| formula | symmetry | system | method | mean nearest-neighbour distance [Å] | vertical distance between the top and bottom atoms [Å] | a-axis lattice constant [Å] |
|---|---|---|---|---|---|---|
| Br2Ni | R-3m, rhombohedral | 2D sheet, 1L nanosheet | r2SCAN+rVV10 | 2.537 | 2.840 | 3.641 |